DFT results

Compound & Space group & Theory & Result \\
\hline
ScNiRhCu & Pmmm, #47 & r²SCAN & E_form -0.48 eV atom⁻¹ \\
monoclinic BaBiO3 & C2/m & r²SCAN & C11 199 GPa; C12 68.0 GPa; C13 90.3 GPa; C22 192 GPa; C23 88.9 GPa; C33 192 GPa \\
Ba3Ce2ZrAs6 & C2/m, #12 & r2SCAN+rVV10 & cell volume per atom 29.3 Å³ per atom \\
Ba3Au4Al4 & Cmcm, #63 & r²SCAN & NN Au–Al separation 2.50 Å; NN Ba–Au separation 3.35 Å \\
LaZr2Si4 & Immm, #71 & r²SCAN & cell volume per atom 19.2 Å³ per atom \\
ThFe5 & P6/mmm, #191 & r²SCAN & dNN(Fe–Fe) 2.51 Å; NN Th–Fe separation 2.94 Å \\
Y3P2Se & Immm & r²SCAN & bulk resistivity times mean free path along the axis where the product is largest 24.3 ×10⁻¹⁶ Ω m² \\
YNiRu2Ga4 & R-3m & r²SCAN & absorption cross section per unit volume of a small sphere in water from 400 to 700 nm 18 μm²/μm³; absorption cross section per unit volume of a small sphere in water from 700 to 1350 nm 5.2 μm²/μm³ \\